Simulation summary

Mo₄SeS₇ (Cm, monoclinic) by MACE-MPA-0+D3(BJ) (machine-learned potential) => incompressibility 82 GPa
AlSbFe₂O₆ (R3, rhombohedral) by PET-OMat-S (machine-learned potential) => isotropic shear modulus μ (Hill approximation) 79.43 GPa, Young's modulus (Voigt–Reuss–Hill average) 206.5 GPa, C11 309.7 GPa, C12 137.6 GPa, C13 105.3 GPa, C33 247.7 GPa